Computed values

PBE predicts that a rhombohedral NiMn(10-10) slab in R-3m, rhombohedral (6.3 Å thick film) (remark: doubtful: it includes the strain energy of another functional's geometry) has an E_surf of 3.09 J/m2.

PBEsol gives the (001) surface of W2MoSi6 in C222 (19.8 Å film) an E_surf of 2.26 J/m2.

PBEsol predicts that an orthorhombic Pb3S2Se(001) slab in Immm, orthorhombic (6.3 Å thick film) has an E_surf of 0.67 J/m2.

r2SCAN gives the (001) surface of ZnSnO3 in C2/m (15.3 Å film) (remark: doubtful: it includes the strain energy of another functional's geometry) an E_surf of 1.02 J/m2.

PBE gives an orthorhombic ZrTa4C5(010) slab in Immm, orthorhombic (4.5 Å thick film) an E_surf of 1.69 J/m2.

PET-OMAD-S (machine-learned potential) predicts that a trigonal ordered Cd0.5Zn0.5S(11-20) slab in P3m1, trigonal (5.9 Å thick film) has an E_surf of 0.40 J/m2.

PBEsol gives the (100) surface of NiSi in Pmmn (10.4 Å film) an E_surf of 1.78 J/m2.

LDA predicts that a tetragonal VNbO4(100) slab in P-42_1m, tetragonal (7.0 Å thick film) (remark: doubtful: it includes the strain energy of another functional's geometry) has an E_surf of 1.40 J/m2.